r²SCAN run on LiBO2 [Cmc21] finished: formation enthalpy = -2.54 eV per atom; vs measured: LiBO2 (P21/c): formation enthalpy -1019.2 kJ/mol (298.15 K)
r²SCAN run on Fe7Ga12Al12 [Pm-3] finished: formation enthalpy = -0.10 eV per atom
r²SCAN run on TmCrS3 [P6322] finished: formation enthalpy = -1.69 eV per atom
r²SCAN run on Be2Si3C4 [P-4m2, no. 115] finished: formation enthalpy = -0.16 eV per atom
r²SCAN run on B2 MgPd finished: formation enthalpy = -0.73 eV per atom
r²SCAN+rVV10 run on Y4NiRh3BiTe3 [R3m, no. 160] finished: formation enthalpy = -1.11 eV per atom
r²SCAN+rVV10 run on Au2TeI6 [C2/c] finished: formation enthalpy = -0.04 eV per atom
r²SCAN run on Li9Al10O19 [R3] finished: formation enthalpy = -2.88 eV per atom